Simulation summary

Q: What does HSE06 ΔSCF on r2SCAN+rVV10 geometries give for a surface Zn atom (bonded to 3 O, and to N of the adsorbate; 1.6 Å below the adsorbate-free surface's top heavy atom) beside reacted trisilylamine (split into H8NSi3 (on O and Zn) and H (on Ga)) on clean a-InGaZnO4 slab (coverage 0.86 per nm²) (remark: its lab check passed, but had no case like this; one small patch, and a learned potential made the glass; its calibration, in a metal, may not carry over; other products may be lower)?
A: The binding energy E_b of the zinc 2p3/2 level with respect to the vacuum level of the surface without adsorbates (calibrated to one measured line) is 1027.59 eV.

Q: What does r2SCAN ΔSCF on r2SCAN+rVV10 geometries give for a surface Zn atom (bonded to 3 O; 0.3 Å below the surface's top heavy atom; one of 8 alike) of ZnO(10-10) (wurtzite, clean surface) (remark: its calibration, in a metal, may not carry over)?
A: The Zn 2p3/2 BE (vs. E_vac, one-point calibration to experiment) is 1026.92 eV.